Computed values

r2SCAN predicts that a neutral Ba-on-Sr antisite in AlBaSrZn (R3m) (28-atom cell, chemical potentials of the pure elements) has an E_form of 0.05 eV. rVV10 predicts that a Br-for-Se substitution (3-fold site) in Sb₃Se₄ (R3̄m) (substituted fraction x = 1/16) has a substitutional energy of -0.21 eV. PBEsol gives TaCo4Ag (F-43m) a lattice constant a of 6.628 Å. HSE06 gives S substituting for P (site 1 of 3) in In3P2As (P1) (1 in 12) a computed largest gap near EF of 0.842 eV and a computed HOMO-LUMO energy gap ΔEHL of 0.000 eV. HSE06 gives a (110)-oriented surface of Ge₂NbRu₃ (P4/mmm) (8.5 Å thick film) a density of states within about 0.2 eV of the Fermi energy of 0.295 states/eV per atom. PBEsol predicts that a neutral Pb-site vacancy (site 1 of 6) in Pb₈Se₃Te₅ (Pmm2) (32-atom cell, chemical potentials of the pure elements) has an E_form of 2.02 eV. HSE06 gives Co₂FeNPd (P2/m) a maximum local spin moment of 3.226 Bohr magnetons. PBEsol predicts that a (001)-oriented surface of LiO₆ScSi₂ clinopyroxene (C2/c) (10.1 Å thick film) has a computed smallest direct gap of 2.834 eV. WC predicts that a (101̄0)-oriented surface of Hg₂U (P6/mmm) (13.2 Å thick film) has a total magnetic moment per atom of 1.14 μB/atom. r2SCAN+SOC gives C₄Ge₂Hf₇TiZn₂ (Cm) (short dopant–dopant distance) (remark: doubtful: it includes the strain energy of another functional's geometry) an energy of the pair relative to the two isolated defects of 0.005 eV. r2SCAN gives Ag₄Se₄Si (Cm) a minimum atomic pair distance r_min of 2.298 Å. r2SCAN+SOC predicts that MgNbTi₂ (P4/mmm) has a density of states within about 0.4 eV of the Fermi energy of 1.238 states/eV per atom.